Calculated properties

Ti2SnBaO6 (No. 123) was studied in PBE (remark: doubtful), where its electron band mass equals 0.63 m_0.

Within GW (G₀W₀@PBE), Li6NBr3 (Fm-3m) (at 12 GPa) is found to have a theoretical E_g (direct) of 3.775 eV.

Within SevenNet-0 (machine-learned potential), Sr2ZrSnO6 (C2/m) (-0.75% biaxial strain in the (001) plane) is found to have a strain energy of 1.220 meV atom⁻¹ and an average in-plane normal stress (+ tensile, − compressive) of -1.851 GPa.

Within r2SCAN, NiPdRbF5 (No. 74) is found to have a max. atomic spin moment m_s of 1.740 μ_B.

BaLi4N2 (No. 141) (+1% biaxial (110) strain at constant perpendicular cell length) was studied in PBE+D3(BJ), where its electron band mass equals 0.29 m_0.

Within PBEsol, a sheet of AgPb4O4Cl (+1% biaxial strain in its plane) is found to have an electron affinity of 2.9 eV.

AgZnPt2 (No. 123) (-3% biaxial (001) strain at constant perpendicular cell length) was studied in PBEsol (remark: without LO-TO splitting), where its highest phonon wavenumber at q = 0 (without LO–TO splitting) equals 239 cm^-1.

Within optB88-vdW, Cd3Sn2MgSe6 (P4mm) is found to have a theoretical bandgap of 0.0 eV.

Within LDA, a sheet of InGaS2 (remark: without LO-TO splitting) is found to have a highest phonon wavenumber at q = 0 (without LO–TO splitting) of 335 cm^-1.

Within PBEsol, CaZn2AsBi (P3m1) is found to have a formation energy of -0.4 eV/atom.

Cd4SbB3O10 (No. 8) was studied in MACE-MPA-0 (machine-learned potential), where its Hill-averaged shear modulus G_H equals 31.33 GPa, its isotropic Young's modulus in the Voigt–Reuss–Hill (VRH) scheme equals 82.93 GPa, its Poisson's ratio (Hill) equals 0.323, its isotropic aggregate V_P equals 4.668 km s⁻¹, its transverse elastic wave velocity in the polycrystal equals 2.385 km s⁻¹ and its Θ_D (elastic) equals 340.2 K.

YSc2N3 (P-3m1) (+1.6% uniaxial strain along [1-100], other dimensions held) was studied in PBE, where its softest optical mode frequency at q = 0 (negative if unstable) equals 136.4 cm^-1.

Within PBEsol, zinc-blende CdTe (F-43m) (-1% biaxial strain in the (001) plane) is found to have a theoretical bandgap of 0.6 eV. When unstrained CdTe (zinc blende, F-43m) is measured, the band gap is 1.5 eV.

Within r²SCAN+rVV10, ordered W0.25Mo0.75S2 (No. 25) (remark: doubtful: it includes the strain energy of another functional's geometry) is found to have a formation energy of -1.0 eV/atom.

Within PBE, NiAlCo2 (No. 187) is found to have a DOS near E_F (about ±0.2 eV) of 1.186 states/eV per atom, a mean magnitude of the group velocity on the Fermi surface of 1.896 10⁵ m/s, a spin polarization around the Fermi energy of -63.85 %, a max. atomic spin moment m_s of 1.403 μ_B, a direction-averaged ω_p of 4.753 eV and a bare in-plane plasma frequency ω_p,ab of 4.864 eV.

Within r2SCAN, Zr2V3C2N3 (I4mm) (on the lattice of Zr2Nb3C2N3) is found to have a DOS near E_F (about ±0.2 eV) of 0.608 states/eV per atom, a spin polarization around the Fermi energy of 62.06 % and a max. atomic spin moment m_s of 1.731 μ_B.

InScSi2O7 (No. 5) (ε_biax = -2% in the (001) plane) was studied in SevenNet-l3i5 (machine-learned potential), where its V/N equals 12 Å³ per atom.

Pb3SSe2 (No. 71) was studied in PBEsol, where its compression modulus equals 56 GPa.

Within PET-OMat-S (machine-learned potential), Al5Cu5Ru2 (No. 146) (ε_biax = -1% in the (0001) plane) is found to have a V/N of 13 Å³ per atom.

Within r2SCAN, Cu2SrAs2 (No. 164) (+2.4% biaxial (0001) strain at constant perpendicular cell length) is found to have a mean nearest-neighbour (NN) spacing of 2.558 Å, a shortest Cu–neighbor distance in the first coordination shell of 2.403 Å and a distance from Cu to its farthest first-shell neighbor of 2.488 Å.

Hf2BaO5 (No. 12) was studied in HSE06@PBE, where its theoretical E_g (direct) equals 5.685 eV.

Within HSE06, a nanosheet of FeBr2 (ferrous bromide) (keeping the FeCl2 lattice) is found to have a max. atomic spin moment m_s of 3.616 μ_B.

ordered CrHf0.5Zr0.5N2 (No. 65) (ε_biax = -1.5% in the (001) plane) was studied in PBE, where its length of lattice vector a equals 6.174 Å, its lattice parameter b equals 8.644 Å, its cell parameter along the c axis equals 3.157 Å, its density equals 8.470 g/cc, its mean nearest-neighbour (NN) spacing equals 2.158 Å and its shortest Zr–neighbor distance in the first coordination shell equals 2.175 Å.

Within r2SCAN, Pb2Nb (No. 180) is found to have a V/N of 23 Å³ per atom.